Simulation summary

r2SCAN molecular dynamics gives the N PKA in silicon nitride (one simulation in a 182-atom β-Si3N4 cell at 0 K, 20.6 eV transferred to an atom outside the threefold axes with 3 bonds to Si, momentum directed along [-0.17 0.03 0.14 1], 56° from the direction of a bonded neighbour, Si atom at forward distance 1.0 Å and lateral offset 1.4 Å) a kinetic energy of the struck atom (at 26.14 fs) of 5.22 eV, a kinetic energy of the struck atom (at 39.57 fs) of 2.74 eV, a kinetic energy of the struck atom (at 59.74 fs) of 0.25 eV, a kinetic energy of the struck atom (at 87.72 fs) of 0.28 eV, a kinetic energy of the struck atom (at 129.63 fs) of 0.18 eV and a kinetic energy of the struck atom (at 195.42 fs) of 0.06 eV.